DFT results

RPBE gives Th diffusion along the Σ9 (221)[1-10] symmetric tilt grain boundary in fcc Ir (remark: the same calculation in r2SCAN missed its lab check) a migration energy of the substitutional thorium–iridium vacancy complex along [1-10] of 3.03 eV and a migration energy of the substitutional thorium–iridium vacancy complex along [11-4] of 4.15 eV.